DFT results

Mg3Ge2(100) surface [P4_32_12], 10.6 Å thick film
functional: HSE06
remark: doubtful: it includes the strain energy of another functional's geometry
specific surface energy: 0.6 J/m²